Computed values

| compound | space group | theory | remark | result |
|---|---|---|---|---|
| tetragonal Ba₂HFBr₂ | P4̄m2 | PBEsol | - | lowest optical phonon frequency at Γ (imaginary shown as negative) 73.27 1/cm; relative permittivity εr (electronic contribution, averaged over directions) 3.779; static refractive index n(0) averaged over directions 1.944; extraordinary minus ordinary refractive index -0.004 |
| Sc7Ge2Te2 | Imm2 | PET-MAD-S 1.6 (machine-learned potential) | - | lowest optical phonon frequency at Γ (imaginary shown as negative) 83.30 1/cm |
| tetragonal Mg₂CuAlS₄ | I4̄2m | PBEsol | - | lowest optical phonon frequency at Γ (imaginary shown as negative) 86.91 1/cm; relative permittivity εr (electronic contribution, averaged over directions) 5.338; static refractive index n(0) averaged over directions 2.310; extraordinary minus ordinary refractive index -0.081 |
| orthorhombic Ti₃Co₂Cu₂Al | Pmm2 | EAM (force field) | - | lowest optical phonon frequency at Γ (imaginary shown as negative) -39.87 1/cm |
| tetragonal Ba₂ZrSnO₆ | P4/mmm | SCAN | - | lowest optical phonon frequency at Γ (imaginary shown as negative) 83.57 1/cm |
| tetragonal Mg₂ZrCu₄Ge | P4/mmm | HSE06 | - | lowest optical phonon frequency at Γ (imaginary shown as negative) 70.22 1/cm |
| cubic TiRhCoPb | F4̄3m | PBEsol | not the ground state | lowest optical phonon frequency at Γ (imaginary shown as negative) 146.1 1/cm |
| Nb2FeIr3 | Cmmm | PBEsol | - | lowest optical phonon frequency at Γ (imaginary shown as negative) 72.52 1/cm |
| cubic K₂NaNF₆ | Fm3̄m | r2SCAN+D3(BJ) | - | lowest optical phonon frequency at Γ (imaginary shown as negative) 77.86 1/cm; relative permittivity εr (electronic contribution, averaged over directions) 2.635; static refractive index n(0) averaged over directions 1.623; extraordinary minus ordinary refractive index 0.000 |
| orthorhombic RuPt₄NiSi₄ | Amm2 | PET-OMat-S (machine-learned potential) | - | lowest optical phonon frequency at Γ (imaginary shown as negative) 69.67 1/cm |
| W3Ru2 | R-3m | MACE-MPA-0 (machine-learned potential) | - | lowest optical phonon frequency at Γ (imaginary shown as negative) -25.26 1/cm |
| orthorhombic PtPdCu₃ | Imm2 | MACE-MPA-0 (machine-learned potential) | - | lowest optical phonon frequency at Γ (imaginary shown as negative) 81.10 1/cm |
| orthorhombic Cu₅Al₇ | Amm2 | EAM (force field) | - | lowest optical phonon frequency at Γ (imaginary shown as negative) 62.29 1/cm |
| tetragonal InAsS₄ | I4̄ | HSE06 | - | lowest optical phonon frequency at Γ (imaginary shown as negative) 72.82 1/cm |
| orthorhombic MnPdNi₅ | Imm2 | PET-OMat-S (machine-learned potential) | - | lowest optical phonon frequency at Γ (imaginary shown as negative) 83.74 1/cm |
| LiBeP | P63/mmc | optPBE-vdW | - | lowest optical phonon frequency at Γ (imaginary shown as negative) 109.2 1/cm |